Computed values

1. amorphous Ge37As14Te29Se20: r2SCAN with HSE06's shift (remark: a learned potential made the glass) refractive index at a wavelength of 1550 nm 3.948
2. amorphous gallium-antimony-tellurium (28 at.% Ga, 32 at.% Sb and 40 at.% Te): r2SCAN with HSE06's shift (remark: a learned potential made the glass) refractive index at a wavelength of 1550 nm 4.404
3. amorphous gallium-antimony-tellurium (26 at.% Ga, 20 at.% Sb and 54 at.% Te): r2SCAN with HSE06's shift (remark: a learned potential made the glass) refractive index at a wavelength of 1550 nm 3.906
4. amorphous germanium-antimony-sulfur (50 at.% Ge, 19 at.% Sb and 31 at.% S): r2SCAN with HSE06's shift (remark: a learned potential made the glass) refractive index at a wavelength of 1550 nm 4.259
5. amorphous silver-germanium-tellurium (9 at.% Ag, 24 at.% Ge and 67 at.% Te): r2SCAN with HSE06's shift (remark: a learned potential made the glass) refractive index at a wavelength of 1550 nm 5.017
6. amorphous germanium-antimony-tellurium (10 at.% Ge, 37 at.% Sb and 53 at.% Te): r2SCAN with HSE06's shift (remark: a learned potential made the glass) refractive index at a wavelength of 1550 nm 5.113
7. amorphous germanium-tellurium-sulfur (38 at.% Ge, 26 at.% Te and 36 at.% S): r2SCAN with HSE06's shift (remark: a learned potential made the glass) refractive index at a wavelength of 1550 nm 3.114
8. amorphous arsenic-selenium-sulfur (13 at.% As, 56 at.% Se and 31 at.% S): r2SCAN with HSE06's shift (remark: a learned potential made the glass) refractive index at a wavelength of 1550 nm 2.490